Computed values

InAl2PAs2 in Imm2, at 0.5 GPa | r²SCAN | theoretical band-gap energy 1.86 eV
monoclinic Mn3HgTe4 in No. 6 | SevenNet-l3i5 (machine-learned potential) (remark: not the ground state) | formation energy from the elements -0.13 eV atom⁻¹
KNbF6 in Fm-3m | N12 (remark: without LO-TO splitting) | highest phonon wavenumber at q = 0 (without LO–TO splitting) 677 cm-1
cubic CuAu3Sn4Sb4 in No. 215 | SevenNet-0 (machine-learned potential) | largest normal-mode wavenumber at the simulation cell's Brillouin-zone center 102.0 cm-1 | enthalpy of mixing ΔH_mix from the F-43m end members AuSnSb and CuSnSb 1.369 meV atom⁻¹
TaAu in Cmme, at 20 GPa | SCAN+rVV10 | theoretical band-gap energy 0.00 eV
La3LuO6 in P3m1, +3.6% uniaxial strain along [0001] | HSE | theoretical band-gap energy 5.32 eV
tetragonal WNi4 in No. 87, uniaxially strained by -2% along [100] | CHGNet 0.3.0 (machine-learned potential) | minimum optical phonon frequency ω_min at the Γ point (imaginary modes negative) 115.8 cm-1
Ni3In in I4/mmm | AM05 | density of electronic states g(E) within roughly 0.2 eV on either side of the Fermi level 1.334 states/eV per atom | average electron speed at the Fermi level 1.860 10⁵ m/s
orthorhombic HfCoCuAl in No. 25 | PBEsol+DMFT (remark: doubtful: differences from other cells or methods may come from unequal k-meshes, smearings or other settings) | m*/m_band 1.281
Cd2ZnSeTe2 in I-4m2 | HISS | V/N 30.5 Å^3/atom
triclinic Ga2In2TeS3Se2 in No. 1 | GGA-PBEsol | V/N 26.2 Å^3/atom
tetragonal La2Zn2AsSbO2 in No. 99, +0.8% biaxial strain parallel to (001) | GAM | energy relative to the unstrained structure 0.666 meV atom⁻¹ | mean in-plane stress σ∥ (positive = tensile) 0.949 GPa
CaPdAl6 in P4/mmm, -1.6% biaxial strain in the (001) plane | r²SCAN | density of electronic states g(E) within roughly 0.2 eV on either side of the Fermi level 0.276 states/eV per atom | mean in-plane stress σ∥ (positive = tensile) -1.612 GPa
tetragonal RhCu in No. 141 | GGA-PBEsol | intrinsic resistivity at 300 K 21.6 μΩ cm
trigonal Sc3TiSn2N2 in No. 156 | r²SCAN | ab-plane electron-phonon resistivity at room temperature 14.98 μΩ cm | phonon contribution to the c-axis resistivity at room temperature 90.58 μΩ cm | total EPC strength λ 0.277 | mean free path le of conduction electrons at room temperature 8.758 nm
rhombohedral Mg2Cd3S3Se2 in No. 160, +3% biaxial strain parallel to (0001) | OFR2 | V/N 26.0 Å^3/atom
tetragonal Ti2Pt2Ni2InAl in No. 115, at 3 GPa | MACE-MPA-0 (machine-learned potential) | V/N 14.7 Å^3/atom
cubic beryllium sulfide in No. 216, lattice fixed to that of BeSe | r²SCAN | static dielectric constant κ 8.6
monoclinic HfVI6 in No. 12, -0.75% biaxial strain parallel to (0001) | r2SCAN+D3(BJ) | a-axis lattice constant 7.160 angstrom | b 12.40 angstrom | unit-cell parameter c 6.713 angstrom | density ρ 5.521 g/cm³ | avg. NN distance rNN 2.827 angstrom | minimum first-shell distance around Hf 2.840 angstrom
Ag3AuTe2 in R32 | r²SCAN | a-axis lattice constant 7.720 angstrom | unit-cell parameter c 8.885 angstrom | density ρ 8.428 g/cm³ | avg. NN distance rNN 2.756 angstrom | mean bond length at the Te site for 7-fold coordination 2.918 angstrom [observed: Ag3AuTe2 (petzite, cubic, I4132): density = 9.214 g/cm³ (298 K, X-ray density)]
trigonal NaInSe2 in No. 164, -3% biaxial strain parallel to (0001) | HSE | theoretical band-gap energy 2.03 eV
trigonal CdHgBe2Te4 in No. 156 | r²SCAN | minimum optical phonon frequency ω_min at the Γ point (imaginary modes negative) 18.81 cm-1
monoclinic ordered PtSi0.75Ge0.25 in No. 6, -3% [001] uniaxial strain, lateral dimensions fixed | r²SCAN (remark: without LO-TO splitting) | highest phonon wavenumber at q = 0 (without LO–TO splitting) 418 cm-1
La2W4Pb3SiC2 in I4mm | rev-vdW-DF2 | formation energy from the elements 0.18 eV atom⁻¹
K3H2F in Immm, at 4.5 GPa | r²SCAN | theoretical band-gap energy 4.43 eV
RhIn2 in Fm-3m | r²SCAN | single-crystal elastic constant C44 31.60 GPa | isotropic Poisson ratio (VRH) 0.366 | longitudinal wave velocity of the polycrystalline aggregate 4.132 km/s | polycrystalline shear wave velocity 1.900 km/s | θD^el 230.5 K
tetragonal iron(III) tantalate in No. 119, -1.2% biaxial strain parallel to (001) | r²SCAN (remark: doubtful: the result may have an error that comes from the set-up or the analysis) | largest atomic spin magnetic moment 3.936 μB [observed: unstrained FeTaO4 (P42/mnm): ordered moment = 2.96 μB (for Fe, 77 K)]
hexagonal Ti2ZrC in No. 194 | GGA-PBEsol | density of electronic states g(E) within roughly 0.2 eV on either side of the Fermi level 0.687 states/eV per atom
hexagonal Zr3CuGa5 in No. 189 | r²SCAN | formation energy from the elements -0.54 eV atom⁻¹
rhombohedral trinickel boride in No. 167 | WC (remark: doubtful: it includes the strain energy of another functional's geometry) | formation energy from the elements -0.10 eV atom⁻¹ [observed: Ni3B (orthorhombic, Pnma): formation enthalpy = -88.9 kJ/mol (298 K)]
rhombohedral ZnCd3STe3 in No. 160 | PET-OMat-S (machine-learned potential) | bulk modulus B 40 GPa
Li2SnS3 in Imm2 | EV93 (remark: doubtful) | effective mass of electrons 0.46 m0